Calculated properties

Calculations on Al6Re (space group Cmcm) ((010) top surface, current in that plane and perpendicular to [100], single crystal with fully diffuse surfaces) with r2SCAN + a Boltzmann size-effect model (remark: not checked against measurements; its bulk resistivity comes from a calculation that missed its lab check) yield a square-wire resistivity at 295 K (5 nm wide) of 82.6 μΩ cm, a square-wire resistivity at 295 K (10 nm wide) of 62.4 μΩ cm and a square-wire resistivity at 295 K (20 nm wide) of 52.0 μΩ cm.
With r2SCAN + a Boltzmann size-effect model, we obtain for orthorhombic PdSi ((011)-oriented single crystal, current in the (011) plane at 90° to [100], completely diffuse boundary scattering at the surfaces) (remark: not checked against measurements; its bulk resistivity comes from a calculation that missed its lab check) a square-wire resistivity at 295 K (5 nm wide) of 49.6 μΩ cm, a square-wire resistivity at 295 K (10 nm wide) of 32.4 μΩ cm and a square-wire resistivity at 295 K (20 nm wide) of 24.0 μΩ cm.
With PBEsol + a Boltzmann size-effect model, we obtain for W2CoB2 (space group #71) (no grain boundaries, completely diffuse surface scattering, orientation average) (remark: not checked against measurements; its bulk resistivity comes from a calculation that missed its lab check) a square-wire resistivity at 295 K (5 nm wide) of 40.0 μΩ cm, a square-wire resistivity at 295 K (10 nm wide) of 28.6 μΩ cm, a square-wire resistivity at 295 K (20 nm wide) of 23.0 μΩ cm and a square-wire resistivity at 295 K (50 nm wide) of 19.8 μΩ cm.
With r2SCAN + a Boltzmann size-effect model, we obtain for CaC2-type YC2 ((001) surface orientation, [100] transport direction, no grain boundaries, purely diffuse surface scattering) (remark: not checked against measurements; its bulk resistivity comes from a calculation that missed its lab check) a square-wire resistivity at 295 K (5 nm wide) of 48.9 μΩ cm, a square-wire resistivity at 295 K (10 nm wide) of 32.5 μΩ cm and a square-wire resistivity at 295 K (20 nm wide) of 24.5 μΩ cm.
With r2SCAN + a Boltzmann size-effect model, we obtain for YNi4B (space group P6/mmm) ((11-20) top surface, current in that plane and perpendicular to [0001], single crystal with fully diffuse surfaces) (remark: not checked against measurements; its bulk resistivity comes from a calculation that missed its lab check) a square-wire resistivity at 295 K (5 nm wide) of 78.4 μΩ cm, a square-wire resistivity at 295 K (10 nm wide) of 52.9 μΩ cm and a square-wire resistivity at 295 K (20 nm wide) of 40.1 μΩ cm.
With RPBE + a Boltzmann size-effect model, we obtain for CuBe (space group #221) (no grain boundaries, completely diffuse surface scattering, orientation average) (remark: not checked against measurements; its bulk resistivity comes from a calculation that missed its lab check) a square-wire resistivity at 295 K (5 nm wide) of 17.4 μΩ cm, a square-wire resistivity at 295 K (10 nm wide) of 10.8 μΩ cm, a square-wire resistivity at 295 K (20 nm wide) of 7.50 μΩ cm and a square-wire resistivity at 295 K (50 nm wide) of 5.55 μΩ cm.
With r2SCAN + a Boltzmann size-effect model, we obtain for VRh3 (space group #221) ((001) surface orientation, [100] transport direction, no grain boundaries, purely diffuse surface scattering) (remark: not checked against measurements; its bulk resistivity comes from a calculation that missed its lab check) a square-wire resistivity at 295 K (5 nm wide) of 31.1 μΩ cm, a square-wire resistivity at 295 K (10 nm wide) of 20.5 μΩ cm and a square-wire resistivity at 295 K (20 nm wide) of 15.2 μΩ cm.
Calculations on D022 Al3Ti (Al3Ti-type (D0_22), no grain boundaries, completely diffuse surface scattering, orientation average) with PBEsol + a Boltzmann size-effect model (remark: not checked against measurements; its bulk resistivity comes from a calculation that missed its lab check) yield a square-wire resistivity at 295 K (5 nm wide) of 37.3 μΩ cm, a square-wire resistivity at 295 K (10 nm wide) of 23.5 μΩ cm, a square-wire resistivity at 295 K (20 nm wide) of 16.4 μΩ cm and a square-wire resistivity at 295 K (50 nm wide) of 12.2 μΩ cm.
With r2SCAN + a Boltzmann size-effect model, we obtain for AuIn2 (space group Fm-3m) ((110) top surface, current along [1-10], single crystal with fully diffuse surfaces) (remark: not checked against measurements; its bulk resistivity comes from a calculation that missed its lab check) a square-wire resistivity at 295 K (5 nm wide) of 31.6 μΩ cm, a square-wire resistivity at 295 K (10 nm wide) of 19.4 μΩ cm and a square-wire resistivity at 295 K (20 nm wide) of 13.3 μΩ cm.
With r2SCAN + spin-orbit coupling + a Boltzmann size-effect model, we obtain for Heusler LuCu2In (space group #225) (no grain boundaries, completely diffuse surface scattering, orientation average) (remark: not checked against measurements; its bulk resistivity comes from a calculation that missed its lab check) a square-wire resistivity at 295 K (5 nm wide) of 42.3 μΩ cm, a square-wire resistivity at 295 K (10 nm wide) of 28.1 μΩ cm, a square-wire resistivity at 295 K (20 nm wide) of 20.9 μΩ cm and a square-wire resistivity at 295 K (50 nm wide) of 16.7 μΩ cm.
With r2SCAN + a Boltzmann size-effect model, we obtain for C54 TiSi2 (space group Fddd) ((110) top surface, current along [1-10], single crystal with fully diffuse surfaces, with a the shortest axis and c the longest) (remark: not checked against measurements; its bulk resistivity comes from a calculation that missed its lab check) a square-wire resistivity at 295 K (5 nm wide) of 30.9 μΩ cm, a square-wire resistivity at 295 K (10 nm wide) of 20.8 μΩ cm and a square-wire resistivity at 295 K (20 nm wide) of 15.7 μΩ cm.
With r2SCAN + a Boltzmann size-effect model, we obtain for niccolite (NiAs) ((10-11) surface orientation, [-12-10] transport direction, no grain boundaries, purely diffuse surface scattering) (remark: not checked against measurements; its bulk resistivity comes from a calculation that missed its lab check; the lattice has imaginary phonons at 295 K in one or more functionals) a square-wire resistivity at 295 K (5 nm wide) of 35.8 μΩ cm, a square-wire resistivity at 295 K (10 nm wide) of 25.0 μΩ cm and a square-wire resistivity at 295 K (20 nm wide) of 19.8 μΩ cm.
Calculations on L12 Al3Lu ((111)-oriented single crystal, current in the (111) plane at 90° to [10-1], completely diffuse boundary scattering at the surfaces) with r2SCAN + a Boltzmann size-effect model (remark: not checked against measurements; its bulk resistivity comes from a calculation that missed its lab check) yield a square-wire resistivity at 295 K (5 nm wide) of 32.3 μΩ cm, a square-wire resistivity at 295 K (10 nm wide) of 19.6 μΩ cm and a square-wire resistivity at 295 K (20 nm wide) of 13.1 μΩ cm.
Calculations on Cu3Au-type TiIr3 (no grain boundaries, completely diffuse surface scattering, orientation average) with RPBE + a Boltzmann size-effect model (remark: not checked against measurements; its bulk resistivity comes from a calculation that missed its lab check) yield a square-wire resistivity at 295 K (5 nm wide) of 29.7 μΩ cm, a square-wire resistivity at 295 K (10 nm wide) of 21.5 μΩ cm, a square-wire resistivity at 295 K (20 nm wide) of 17.4 μΩ cm and a square-wire resistivity at 295 K (50 nm wide) of 15.0 μΩ cm.
Calculations on LaCu2 (space group #191) ((0001) surface orientation, [11-20] transport direction, no grain boundaries, purely diffuse surface scattering) with r2SCAN + a Boltzmann size-effect model (remark: not checked against measurements; its bulk resistivity comes from a calculation that missed its lab check) yield a square-wire resistivity at 295 K (5 nm wide) of 31.2 μΩ cm, a square-wire resistivity at 295 K (10 nm wide) of 23.8 μΩ cm and a square-wire resistivity at 295 K (20 nm wide) of 20.0 μΩ cm.
Calculations on α-Ti (space group #194) ((11-20)-oriented single crystal, current in the (11-20) plane at 90° to [0001], completely diffuse boundary scattering at the surfaces) with PBEsol + a Boltzmann size-effect model (remark: not checked against measurements; the lattice has imaginary phonons at 295 K in one or more functionals) yield a square-wire resistivity at 295 K (5 nm wide) of 74.0 μΩ cm, a square-wire resistivity at 295 K (10 nm wide) of 60.8 μΩ cm and a square-wire resistivity at 295 K (20 nm wide) of 54.6 μΩ cm.
With r2SCAN + a Boltzmann size-effect model, we obtain for AuAl (space group P21/m) ((100) top surface, current along [010], single crystal with fully diffuse surfaces) (remark: not checked against measurements; its bulk resistivity comes from a calculation that missed its lab check) a square-wire resistivity at 295 K (5 nm wide) of 37.5 μΩ cm, a square-wire resistivity at 295 K (10 nm wide) of 25.9 μΩ cm and a square-wire resistivity at 295 K (20 nm wide) of 20.0 μΩ cm.
With r2SCAN + a Boltzmann size-effect model, we obtain for YPd2Si2 (space group #139) ((101) surface orientation, [010] transport direction, no grain boundaries, purely diffuse surface scattering) (remark: not checked against measurements; its bulk resistivity comes from a calculation that missed its lab check) a square-wire resistivity at 295 K (5 nm wide) of 56.3 μΩ cm, a square-wire resistivity at 295 K (10 nm wide) of 38.2 μΩ cm and a square-wire resistivity at 295 K (20 nm wide) of 29.1 μΩ cm.
With r2SCAN + a Boltzmann size-effect model, we obtain for CaCu4In (space group #216) ((111)-oriented single crystal, current in the (111) plane at 90° to [10-1], completely diffuse boundary scattering at the surfaces) (remark: not checked against measurements; its bulk resistivity comes from a calculation that missed its lab check) a square-wire resistivity at 295 K (5 nm wide) of 41.0 μΩ cm, a square-wire resistivity at 295 K (10 nm wide) of 27.3 μΩ cm and a square-wire resistivity at 295 K (20 nm wide) of 20.5 μΩ cm.
Calculations on CuS2 (space group #58) ((101)-oriented single crystal, current in the (101) plane at 90° to [010], completely diffuse boundary scattering at the surfaces) with r2SCAN + a Boltzmann size-effect model (remark: not checked against measurements; its bulk resistivity comes from a calculation that missed its lab check) yield a square-wire resistivity at 295 K (5 nm wide) of 36.7 μΩ cm, a square-wire resistivity at 295 K (10 nm wide) of 27.9 μΩ cm and a square-wire resistivity at 295 K (20 nm wide) of 23.6 μΩ cm.
Calculations on TiCr2 (space group Fd-3m) ((111) top surface, current along [10-1], single crystal with fully diffuse surfaces) with r2SCAN + a Boltzmann size-effect model (remark: not checked against measurements; its bulk resistivity comes from a calculation that missed its lab check) yield a square-wire resistivity at 295 K (5 nm wide) of 38.8 μΩ cm, a square-wire resistivity at 295 K (10 nm wide) of 26.7 μΩ cm and a square-wire resistivity at 295 K (20 nm wide) of 20.3 μΩ cm.
With r2SCAN + a Boltzmann size-effect model, we obtain for NiSi2 (space group Fm-3m) ((001) top surface, current in that plane and perpendicular to [110], single crystal with fully diffuse surfaces) (remark: not checked against measurements; its bulk resistivity comes from a calculation that missed its lab check) a square-wire resistivity at 295 K (5 nm wide) of 43.3 μΩ cm, a square-wire resistivity at 295 K (10 nm wide) of 27.1 μΩ cm and a square-wire resistivity at 295 K (20 nm wide) of 19.0 μΩ cm.
Calculations on D022 TaNi3 (space group I4/mmm) ((111) top surface, current along [1-10], single crystal with fully diffuse surfaces) with r2SCAN + a Boltzmann size-effect model (remark: not checked against measurements; its bulk resistivity comes from a calculation that missed its lab check) yield a square-wire resistivity at 295 K (5 nm wide) of 38.6 μΩ cm, a square-wire resistivity at 295 K (10 nm wide) of 23.5 μΩ cm and a square-wire resistivity at 295 K (20 nm wide) of 15.9 μΩ cm.
Calculations on C49 HfSi2 ((111) surface orientation, [10-1] transport direction, no grain boundaries, purely diffuse surface scattering) with r2SCAN + a Boltzmann size-effect model (remark: not checked against measurements; its bulk resistivity comes from a calculation that missed its lab check) yield a square-wire resistivity at 295 K (5 nm wide) of 39.2 μΩ cm, a square-wire resistivity at 295 K (10 nm wide) of 26.0 μΩ cm and a square-wire resistivity at 295 K (20 nm wide) of 19.3 μΩ cm.
With r2SCAN + a Boltzmann size-effect model, we obtain for α-NbPd3 ((100)-oriented single crystal, current in the (100) plane at 90° to [010], completely diffuse boundary scattering at the surfaces) (remark: not checked against measurements; its bulk resistivity comes from a calculation that missed its lab check) a square-wire resistivity at 295 K (5 nm wide) of 70.8 μΩ cm, a square-wire resistivity at 295 K (10 nm wide) of 45.1 μΩ cm and a square-wire resistivity at 295 K (20 nm wide) of 31.9 μΩ cm.
Calculations on NiAs-type IrSn ((0001) surface orientation, [11-20] transport direction, no grain boundaries, purely diffuse surface scattering) with r2SCAN + a Boltzmann size-effect model (remark: not checked against measurements; its bulk resistivity comes from a calculation that missed its lab check) yield a square-wire resistivity at 295 K (5 nm wide) of 29.5 μΩ cm, a square-wire resistivity at 295 K (10 nm wide) of 18.5 μΩ cm and a square-wire resistivity at 295 K (20 nm wide) of 13.0 μΩ cm.
Calculations on MnP-type NiSi (space group #62) ((011)-oriented single crystal, current in the (011) plane at 90° to [100], completely diffuse boundary scattering at the surfaces) with r2SCAN + a Boltzmann size-effect model (remark: not checked against measurements; its bulk resistivity comes from a calculation that missed its lab check) yield a square-wire resistivity at 295 K (5 nm wide) of 38.2 μΩ cm, a square-wire resistivity at 295 K (10 nm wide) of 23.6 μΩ cm and a square-wire resistivity at 295 K (20 nm wide) of 16.2 μΩ cm.
Calculations on YNi2Si2 (space group #139) ((101) surface orientation, [010] transport direction, no grain boundaries, purely diffuse surface scattering) with r2SCAN + a Boltzmann size-effect model (remark: not checked against measurements; its bulk resistivity comes from a calculation that missed its lab check) yield a square-wire resistivity at 295 K (5 nm wide) of 48.3 μΩ cm, a square-wire resistivity at 295 K (10 nm wide) of 34.5 μΩ cm and a square-wire resistivity at 295 K (20 nm wide) of 27.5 μΩ cm.
Calculations on A15 Mo3Al (no grain boundaries, completely diffuse surface scattering, orientation average) with RPBE + a Boltzmann size-effect model (remark: not checked against measurements; its bulk resistivity comes from a calculation that missed its lab check) yield a square-wire resistivity at 295 K (5 nm wide) of 51.3 μΩ cm, a square-wire resistivity at 295 K (10 nm wide) of 36.7 μΩ cm, a square-wire resistivity at 295 K (20 nm wide) of 29.5 μΩ cm and a square-wire resistivity at 295 K (50 nm wide) of 25.5 μΩ cm.
With r2SCAN + spin-orbit coupling + a Boltzmann size-effect model, we obtain for Nb3Be2 (space group #127) (no grain boundaries, completely diffuse surface scattering, orientation average) (remark: not checked against measurements; its bulk resistivity comes from a calculation that missed its lab check) a square-wire resistivity at 295 K (5 nm wide) of 61.8 μΩ cm, a square-wire resistivity at 295 K (10 nm wide) of 52.0 μΩ cm, a square-wire resistivity at 295 K (20 nm wide) of 47.3 μΩ cm and a square-wire resistivity at 295 K (50 nm wide) of 44.7 μΩ cm.
With r2SCAN + a Boltzmann size-effect model, we obtain for rock-salt LuS (space group #225) ((110) surface orientation, [1-10] transport direction, no grain boundaries, purely diffuse surface scattering) (remark: not checked against measurements; its bulk resistivity comes from a calculation that missed its lab check; the phonons aren't converged) a square-wire resistivity at 295 K (5 nm wide) of 44.7 μΩ cm, a square-wire resistivity at 295 K (10 nm wide) of 34.8 μΩ cm and a square-wire resistivity at 295 K (20 nm wide) of 30.2 μΩ cm.
Calculations on LiIrIn2 (space group #225) ((110) surface orientation, [1-10] transport direction, no grain boundaries, purely diffuse surface scattering) with r2SCAN + a Boltzmann size-effect model (remark: not checked against measurements; its bulk resistivity comes from a calculation that missed its lab check) yield a square-wire resistivity at 295 K (5 nm wide) of 28.5 μΩ cm, a square-wire resistivity at 295 K (10 nm wide) of 18.5 μΩ cm and a square-wire resistivity at 295 K (20 nm wide) of 13.5 μΩ cm.